First-principles data

Crystal & Symmetry & Functional & Result \\
\hline
CaMg(PO$_4$)F & C2/c & r²SCAN & mean phonon frequency (Ca) 197 cm-1; mean phonon frequency (Mg) 347 cm-1; mean phonon frequency (P) 643 cm-1; mean phonon frequency (O) 505 cm-1; mean phonon frequency (F) 350 cm-1 \\
Ba$_3$Se$_2$S & C2/c & r2SCAN+rVV10 & mean phonon frequency (Ba) 88 cm-1; mean phonon frequency (Se) 112 cm-1; mean phonon frequency (S) 168 cm-1 \\
RhF4 & Fdd2 & r²SCAN & mean phonon frequency 320 cm-1; Debye temperature of the mean phonon frequency 615 K; widest phonon gap 113 cm-1; zero point energy 59.6 meV/atom; isochoric specific heat at 298 K 0.556 J/(g K) \\
Ag$_2$CdSiTeSe$_3$ & Cm & r2SCAN+rVV10 & mean phonon frequency (Ag) 75 cm-1; mean phonon frequency (Cd) 90 cm-1; mean phonon frequency (Si) 341 cm-1; mean phonon frequency (Te) 111 cm-1; mean phonon frequency (Se) 149 cm-1 \\
indium iridium oxide In$_2$IrO$_6$ & Pnnm & r²SCAN & mean phonon frequency (In) 163 cm-1; mean phonon frequency (Ir) 195 cm-1; mean phonon frequency (O) 444 cm-1 \\
Rb$_2$SiAs$_2$ & Ibam & r2SCAN+rVV10 & mean phonon frequency (Rb) 72 cm-1; mean phonon frequency (Si) 328 cm-1; mean phonon frequency (As) 140 cm-1 \\
NaLi$_3$(NH$_2$)$_4$ & I$\bar{4}$ & r²SCAN & mean phonon frequency (Na) 177 cm-1; mean phonon frequency (Li) 403 cm-1; mean phonon frequency (N) 430 cm-1; mean phonon frequency (H) 1559 cm-1 \\
BaMnP2S8 & P-3 & r²SCAN & mean phonon frequency (Ba) 66 cm-1; mean phonon frequency (Mn) 210 cm-1; mean phonon frequency (P) 378 cm-1; mean phonon frequency (S) 232 cm-1 \\